- CaNaRb2F6 in Fm-3m, at 12 GPa: r²SCAN volume per atom 14.2 Å³/atom
- VPd3Se4 in P-43m, on the lattice of VNi3Se4: PBEsol DOS within ~0.2 eV of EF 0.934 states/eV per atom
- ZnCdRb2Sb2 in P-6m2: PET-MAD-S 1.6+D3(BJ) (machine-learned potential) lowest q = 0 optical phonon frequency ν_opt (minus sign if imaginary) 40.28 cm-1
- Ag3Au in I4/mmm, -3% biaxial strain in the (001) plane, other dimensions held: r2SCAN+D3(BJ)-ATM DOS within ~0.2 eV of EF 0.238 states/eV per atom, mean carrier speed at the Fermi energy 13.83 10⁵ m/s, strain energy per atom 27.87 meV/atom, average in-plane stress (σxx + σyy)/2 (tensile > 0) -9.452 GPa